DFT results

[HSE] Mn3FeCo2Ni6 (Pmm2), +2% biaxial strain in the (001) plane: magnetic moment = 1.82 μB per atom
[r²SCAN] AuCdGa2 intermetallic (No. 63): crystal density = 9.824 g cm⁻³, average nearest-neighbour interatomic distance = 2.676 Å, lattice parameter along the a axis = 4.068 Å, b-axis lattice constant = 9.450 Å, c lattice constant = 7.894 Å, average nearest-neighbor distance at the 13-coordinate Cd site = 3.113 Å
[r²SCAN] VMnNi2 intermetallic (No. 139) (remark: doubtful): volume = 11.7 Å³/atom
[r²SCAN] strontium magnesium germanide (SrMg4Ge3) (No. 123): density of states within about 0.2 eV of the Fermi energy = 0.114 states/eV per atom
[LDA] ordered TaGa0.75Al0.25 (No. 25), +0.5% uniaxial strain along [001]: density of states within about 0.2 eV of the Fermi energy = 0.243 states/eV per atom
[SCAN0] C4H10F4PbS2 (P21/c): calculated minimum direct band gap = 4.748 eV
[RPA@PBEsol] Pt2NiZn intermetallic (No. 47), spins ferromagnetic (remark: doubtful: it includes the strain energy of another functional's geometry): formation enthalpy = -0.35 eV atom⁻¹
[GGA-PBEsol] Ga2Al3AsSb4 (No. 8): formation enthalpy = -0.15 eV atom⁻¹
[GGA-PBEsol] MnPt4Cu3 intermetallic (No. 47): magnetic moment = 0.50 μB per atom
[GGA-PBEsol] indium aluminum oxide (InAlO3) (No. 161), -1.5% biaxial strain in the (0001) plane: harmonic mean of the directional hole effective masses = 2.178 m_e, E(ε) − E(0) = 6.834 meV/atom, average in-plane stress (tensile positive) = -7.283 GPa
[PET-OMat-S (machine-learned potential)] ordered GeSe0.8Te0.2 (No. 139): volume = 23.7 Å³/atom
[HSE] TiNb2AlC2 (P63/mmc): volume = 12.9 Å³/atom